At the transition-state theory on RPBE with PBEsol's prefactor level, a single iridium adatom at a close-packed step of V(110) (remark: the same calculation in r2SCAN+rVV10 missed its lab check on barriers; the program warned about an electronic state) shows a k<sub>terrace</sub> per path for hopping (T = 25 °C) of 54000 s⁻¹, a k<sub>terrace</sub> per path for hopping (T = 100 °C) of 1.7e+06 s⁻¹, a k<sub>terrace</sub> per path for hopping (T = 250 °C) of 8.3e+07 s⁻¹ and a k<sub>terrace</sub> per path for hopping (T = 400 °C) of 7.3e+08 s⁻¹.